Calculated properties

compound  case  functional  Bader charge of the Pb atom (defect charge +1) [e]  Bader charge of the Pb atom (defect charge -1) [e]
α-arsenic telluride  substitutional Pb impurity at the As site (Pb(As)), at the 4i position with 3 Te nearest neighbours at 2.67 Å on average  r²SCAN+rVV10  0.71  0.66